Calculated properties

compound	space group	case	method	remark	result	measured
AlGaS<sub>4</sub>Sr	#125	-	r2SCAN	-	theoretical density 3.115 g/cm³; mean nearest-neighbour (NN) spacing 2.390 Å; unit-cell parameter a 7.485 Å; length of lattice vector c 5.947 Å; average nearest-neighbor distance at the 2-coordinate S site 2.276 Å	-
CrF<sub>4</sub>	#14	-	r²SCAN+rVV10	-	theoretical density 3.700 g/cm³; mean nearest-neighbour (NN) spacing 1.787 Å; unit-cell parameter a 5.164 Å; cell parameter along the b axis 4.770 Å; length of lattice vector c 5.226 Å; β (conventional cell) 116.8 °	CrF4 (amorphous): density 2.89 g/cm³
Ir<sub>2</sub>RuW	#139	-	r2SCAN	-	theoretical density 19.36 g/cm³; mean nearest-neighbour (NN) spacing 2.725 Å; unit-cell parameter a 3.854 Å; length of lattice vector c 7.729 Å; average nearest-neighbor distance at the 12-coordinate Ir site 2.728 Å	-
Au<sub>5</sub>Ni	#123	-	PBEsol	-	theoretical density 18.19 g/cm³; mean nearest-neighbour (NN) spacing 2.750 Å; unit-cell parameter a 2.889 Å; length of lattice vector c 11.42 Å; average nearest-neighbor distance at the 12-coordinate Au site 2.850 Å	-
AsK<sub>4</sub>Na<sub>2</sub>P	#187	-	HSE06	-	theoretical density 2.027 g/cm³; mean nearest-neighbour (NN) spacing 3.240 Å; unit-cell parameter a 5.278 Å; length of lattice vector c 10.47 Å; average nearest-neighbor distance at the 3-coordinate As site 3.047 Å	-
MnNiO<sub>6</sub>Pd	#149	-	r²SCAN+rVV10	-	theoretical density 5.575 g/cm³; mean nearest-neighbour (NN) spacing 1.893 Å; unit-cell parameter a 4.999 Å; length of lattice vector c 4.350 Å; mean separation ⟨d⟩ between palladium and its 6 closest neighbors 1.988 Å; mean separation ⟨d⟩ between nickel and its 6 closest neighbors 1.877 Å	-
LiRbTe<sub>2</sub>Zn	#156	-	r2SCAN	-	theoretical density 4.425 g/cm³; mean nearest-neighbour (NN) spacing 2.864 Å; unit-cell parameter a 4.550 Å; length of lattice vector c 8.642 Å; average nearest-neighbor distance at the 9-coordinate Rb site 3.801 Å	-
AgAsSr<sub>2</sub>	#166	-	r2SCAN	-	theoretical density 4.343 g/cm³; mean nearest-neighbour (NN) spacing 3.173 Å; unit-cell parameter a 4.620 Å; length of lattice vector c 22.22 Å; average nearest-neighbor distance at the 6-coordinate As site 3.090 Å	-
Li2TaNbO6	P1	-	r2SCAN	-	theoretical density 5.188 g/cm³; mean nearest-neighbour (NN) spacing 1.952 Å; unit-cell parameter a 5.078 Å; cell parameter along the b axis 5.165 Å; length of lattice vector c 5.315 Å; mean separation ⟨d⟩ between tantalum and its 6 closest neighbors 1.992 Å	-
SSe<sub>5</sub>Sn<sub>3</sub>	#156	-	r²SCAN+D3(BJ)	-	theoretical density 5.614 g/cm³; mean nearest-neighbour (NN) spacing 2.683 Å; unit-cell parameter a 3.797 Å; length of lattice vector c 18.55 Å; average nearest-neighbor distance at the 6-coordinate Sn site 2.688 Å	-
Ba<sub>2</sub>Cd<sub>2</sub>Sr	#164	-	r2SCAN	-	theoretical density 4.582 g/cm³; mean nearest-neighbour (NN) spacing 3.470 Å; unit-cell parameter a 5.796 Å; length of lattice vector c 7.314 Å; average nearest-neighbor distance at the 11-coordinate Cd site 3.680 Å	-
BaO<sub>6</sub>Pt<sub>3</sub>	#65	-	r2SCAN	-	theoretical density 10.45 g/cm³; mean nearest-neighbour (NN) spacing 2.073 Å; unit-cell parameter a 7.451 Å; cell parameter along the b axis 10.64 Å; length of lattice vector c 3.282 Å; average nearest-neighbor distance at the 8-coordinate Ba site 2.613 Å	-
Bi<sub>2</sub>In<sub>2</sub>O<sub>3</sub>S<sub>3</sub>	#1	-	r2SCAN	-	theoretical density 6.362 g/cm³; mean nearest-neighbour (NN) spacing 2.264 Å; unit-cell parameter a 6.277 Å; cell parameter along the b axis 6.362 Å; length of lattice vector c 6.657 Å; mean separation ⟨d⟩ between oxygen and its 4 closest neighbors 2.447 Å	-
CSiTa<sub>2</sub>	#166	-	r2SCAN	-	theoretical density 11.93 g/cm³; mean nearest-neighbour (NN) spacing 2.318 Å; unit-cell parameter a 3.136 Å; length of lattice vector c 19.70 Å; average nearest-neighbor distance at the 12-coordinate Si site 2.951 Å	-
MnCoB	Ima2	-	r2SCAN	-	theoretical density 7.465 g/cm³; mean nearest-neighbour (NN) spacing 2.146 Å; unit-cell parameter a 4.227 Å; cell parameter along the b axis 5.129 Å; length of lattice vector c 5.117 Å; mean separation ⟨d⟩ between manganese and its 15 closest neighbors 2.513 Å	-
AgGaSe2	P3m1	-	r2SCAN	-	theoretical density 5.487 g/cm³; mean nearest-neighbour (NN) spacing 2.440 Å; unit-cell parameter a 4.095 Å; length of lattice vector c 6.991 Å; average nearest-neighbor distance at the 4-coordinate Ag site 2.597 Å	AgGaSe2 (chalcopyrite, I-42d): density 5.84 g/cm³ (X-ray)
Si6CSn5	C2	-	r2SCAN	-	theoretical density 4.579 g/cm³; mean nearest-neighbour (NN) spacing 2.310 Å; unit-cell parameter a 12.70 Å; cell parameter along the b axis 5.718 Å; length of lattice vector c 8.132 Å; β (conventional cell) 108.0 °	-
Ba<sub>2</sub>BrLiO<sub>2</sub>	#166	-	r2SCAN	-	theoretical density 4.223 g/cm³; mean nearest-neighbour (NN) spacing 2.318 Å; unit-cell parameter a 4.181 Å; length of lattice vector c 30.66 Å; average nearest-neighbor distance at the 3-coordinate Ba site 2.569 Å	-
Co<sub>4</sub>MoTa	#216	-	r2SCAN	doubtful: a missing or small moment may come from starting with too little spin, or none	theoretical density 11.80 g/cm³; mean nearest-neighbour (NN) spacing 2.467 Å; unit-cell parameter a 6.608 Å; average nearest-neighbor distance at the 16-coordinate Ta site 2.770 Å	-
I<sub>6</sub>LuNa<sub>3</sub>	#146	-	HSE06	-	theoretical density 4.265 g/cm³; mean nearest-neighbour (NN) spacing 3.054 Å; unit-cell parameter a 7.940 Å; length of lattice vector c 21.51 Å; average nearest-neighbor distance at the 4-coordinate I site 3.183 Å	-
AgAlCdSe<sub>3</sub>	#8	-	r2SCAN	-	theoretical density 5.144 g/cm³; mean nearest-neighbour (NN) spacing 2.466 Å; unit-cell parameter a 13.90 Å; cell parameter along the b axis 4.094 Å; length of lattice vector c 6.108 Å; β (conventional cell) 116.0 °	-
LaN<sub>4</sub>Zr<sub>3</sub>	#221	-	r2SCAN	-	theoretical density 7.143 g/cm³; mean nearest-neighbour (NN) spacing 2.388 Å; unit-cell parameter a 4.776 Å; average nearest-neighbor distance at the 6-coordinate La site 2.388 Å	-
AuPAs	P3m1	-	r2SCAN	-	theoretical density 9.370 g/cm³; mean nearest-neighbour (NN) spacing 2.557 Å; unit-cell parameter a 3.598 Å; length of lattice vector c 4.787 Å; average nearest-neighbor distance at the 6-coordinate P site 2.569 Å	-
CdHgTe<sub>2</sub>	#115	SL with (m, n) = (4, 4)	r2SCAN	-	theoretical density 6.667 g/cm³; mean nearest-neighbour (NN) spacing 2.841 Å; unit-cell parameter a 4.652 Å; length of lattice vector c 26.16 Å; mean separation ⟨d⟩ between cadmium and its 4 closest neighbors 2.840 Å; mean separation ⟨d⟩ between mercury and its 4 closest neighbors 2.846 Å	-
InSnZn<sub>6</sub>	#187	-	r2SCAN	-	theoretical density 7.356 g/cm³; mean nearest-neighbour (NN) spacing 2.762 Å; unit-cell parameter a 5.717 Å; length of lattice vector c 4.991 Å; average nearest-neighbor distance at the 12-coordinate Zn site 2.919 Å	-
ScGeSe3	R-3	-	r²SCAN+D3(BJ)	-	theoretical density 4.756 g/cm³; mean nearest-neighbour (NN) spacing 2.436 Å; unit-cell parameter a 6.566 Å; length of lattice vector c 19.89 Å; mean separation ⟨d⟩ between germanium and its 4 closest neighbors 2.360 Å	-
Ca<sub>2</sub>CdMg<sub>3</sub>Sb<sub>4</sub>	#8	-	PBEsol	-	theoretical density 4.490 g/cm³; mean nearest-neighbour (NN) spacing 2.917 Å; unit-cell parameter a 16.95 Å; cell parameter along the b axis 4.643 Å; length of lattice vector c 8.021 Å; β (conventional cell) 118.2 °	-
TaTi3C2	P-3m1	-	r2SCAN	-	theoretical density 7.271 g/cm³; mean nearest-neighbour (NN) spacing 2.131 Å; unit-cell parameter a 6.127 Å; length of lattice vector c 4.897 Å; mean separation ⟨d⟩ between titanium and its 3 closest neighbors 2.132 Å; mean separation ⟨d⟩ between tantalum and its 3 closest neighbors 2.149 Å	-
PdRuSi<sub>2</sub>Y	#119	-	r2SCAN	-	theoretical density 7.084 g/cm³; mean nearest-neighbour (NN) spacing 2.549 Å; unit-cell parameter a 4.059 Å; length of lattice vector c 10.04 Å; average nearest-neighbor distance at the 4-coordinate Pd site 2.407 Å	-
MgRh<sub>3</sub>V<sub>2</sub>	#123	-	r2SCAN	-	theoretical density 8.556 g/cm³; mean nearest-neighbour (NN) spacing 2.606 Å; unit-cell parameter a 2.855 Å; length of lattice vector c 10.36 Å; average nearest-neighbor distance at the 8-coordinate V site 2.612 Å	-
Ga<sub>2</sub>MgSeTe<sub>3</sub>	#1	-	PBEsol	-	theoretical density 4.976 g/cm³; mean nearest-neighbour (NN) spacing 2.541 Å; unit-cell parameter a 5.999 Å; cell parameter along the b axis 6.078 Å; length of lattice vector c 7.084 Å; mean separation ⟨d⟩ between tellurium and its 3 closest neighbors 2.685 Å	-
ordered BaZnSi0.5Ge0.5	P-6m2	-	r2SCAN	-	theoretical density 5.137 g/cm³; mean nearest-neighbour (NN) spacing 2.861 Å; unit-cell parameter a 4.388 Å; length of lattice vector c 9.812 Å; average nearest-neighbor distance at the 3-coordinate Ge site 2.533 Å	-